DFT results

- magnesium aluminum silicide MgAlSi in Pnma, no. 62, (112) surface: r2SCAN surface energy 0.71 J/m²
- BiAl7C32N16H32Br24 in C2, no. 5: r2SCAN electronic permittivity by r2SCAN 3.11
- AuBe2 in Fd-3m: r²SCAN+rVV10 elongation of the equilibrium shape 1, flatness of the equilibrium shape 1, mean surface energy of the equilibrium shape 1.92 J/m², formation energy of a 5 nm particle 0.043 eV per atom, sphericity of the equilibrium shape 0.99
- zirconium copper silicide Zr4CuSi in P4/mcc, no. 124, (211) surface: r2SCAN surface energy 1.82 J/m²
- intermetallic MnFe8(100) in I4/mmm, no. 139: r2SCAN work function 3.76 eV
- orthorhombic zinc silicon nitride in Pna2_1, no. 33: an optimally tuned hybrid (PBE-based, with a spin-orbit correction) computed excess of the least direct gap over the band gap, by the optimally tuned hybrid 0.31 eV
- intermetallic Fe5Ni3(100) in Cmmm, no. 65: r2SCAN surface energy 2.54 J/m²
- aluminum antimonate in Cmmm, no. 65: HSE06 volume 10.2 Å³ per atom
- Cs3Sr2F7 in I4/mmm: r2SCAN shear modulus 17 GPa, Young's modulus 43 GPa
- strontium scandium tungsten oxide Sr2ScWO6 in R-3, no. 148: r²SCAN+U formation energy -3.18 eV per atom
- alpha-tin monosulfide(011) in Pnma, no. 62: r²SCAN+rVV10 surface energy 0.41 J/m²
- BaMgNi in P21/m: r²SCAN+rVV10 magnetic moment 0.00 μB per atom